{"formula": "elpasolite Cs₂NaBiCl₆", "xc": "r2SCAN+rVV10", "bulk modulus [GPa]": 24}
{"formula": "Sc₂Mg₃Zn₇", "sg": "#164", "xc": "r²SCAN", "volume [Å³ per atom]": 17.0}
{"formula": "Rb₄ScCr₂F₁₂", "sg": "#109", "xc": "HSE06", "volume [Å³ per atom]": 16.4}
{"formula": "Na₄FeO₅", "sg": "#12", "xc": "r2SCAN+U", "largest atomic moment [μB]": 2.61, "magnetisation [T]": 0.00, "lead of parallel spins over the best other order [meV per magnetic atom]": -7}
{"formula": "Ba5Pb3O", "sg": "I4/mcm", "xc": "GGA-PBE", "net moment [μB per atom]": 0.10}
{"formula": "ThHfO₄", "sg": "#115", "xc": "HSE06", "calculated least direct gap [eV]": 4.97, "density [g/cm³]": 10.39, "energy above competing phases [meV/atom]": 153}
{"formula": "BaTe2O7", "sg": "C2/c", "xc": "r²SCAN", "net moment [μB per atom]": 0.00}
{"formula": "Ca₃In₂Te₄", "sg": "#164", "xc": "HSE06", "calculated band gap [eV]": 0.90}
{"formula": "CsCoO₂", "sg": "#141", "xc": "r2SCAN+U", "calculated least direct gap [eV]": 1.63}
{"formula": "Mg2GeO4", "sg": "Fd-3m", "xc": "r²SCAN", "net moment [μB per atom]": 0.00}
{"formula": "CoF₃", "sg": "#141", "xc": "r2SCAN+U", "largest atomic moment [μB]": 3.15, "magnetisation [T]": 0.00, "lead of parallel spins over the best other order [meV per magnetic atom]": -100.8, "measured": "CoF3 (rhombohedral VF3 type, R-3c): ordered moment 4.4 μB (for Co, neutron diffraction)"}
{"formula": "Li10Co5I24", "sg": "P-1", "xc": "r2SCAN+rVV10", "remark": "the magnetic order is undecided", "largest atomic moment [μB]": 2.51, "magnetisation [T]": 0.03}